As2S2Se [P21/c], sheet, 2 layers
functional: MACE-MPA-0+D3(BJ) (machine-learned potential)
cleavage energy: 0.43 J/m2

NdZnAsO (100) [P4/nmm], 4.0 Å slab
functional: HSE06 hybrid DFT
remark: doubtful: the run may have ended in a false, metastable or unconverged electronic or spin state
largest spin moment on one atom: 2.845 μB